Calculated properties

r2SCAN+rVV10 predicts that a substrate-free Hf<sub>0.5</sub>Zr<sub>0.5</sub>O<sub>2</sub> film with a thickness of 4 cation layers, cut parallel to the (011) plane of the polar Pca21 crystal (polar axis c, Hf and Zr in alternate planes, with 3 H2O taken up on each face and 1 × (H⁺ taken off on the positive face and H⁺ added on the negative face) per 37 Å² cell) (remark: not checked against measurements) has a tensile surface stress along the 5.25 Å in-plane lattice vector (compression negative) of -0.42 N/m, an in-plane surface stress normal to the 5.25 Å lattice vector (positive = tensile) of 0.48 N/m and an absolute in-plane shear surface stress parallel to the 5.25 Å cell edge of 0.01 N/m.